Crystal & System & Method & Remark & Transition level above valence band of amorphous InGa3Zn2O8 (+2/0) [eV] \\
\hline
an O vacancy near the interface of amorphous HfO2 on amorphous InGa3Zn2O8 & 2.5 Å into the amorphous InGa3Zn2O8 from interface 1 & TASK & one site in one model; the glass itself may hold the carrier; includes a wider rearrangement of the stack; a lower structure may be missing; the same calculation in HSE06 missed its lab check & 2.03 \\
near-interface oxygen vacancy in a-Al$_2$O$_3$/a-InGa$_3$Zn$_2$O$_8$ & 1.1 Å from interface 1 in a-InGa$_3$Zn$_2$O$_8$, coordinated by 2 Ga and 1 In & TASK & one site in one model; one charge is only metastable; the glass itself may hold the carrier; a lower structure may be missing; the same calculation in HSE06 missed its lab check & 2.79 \\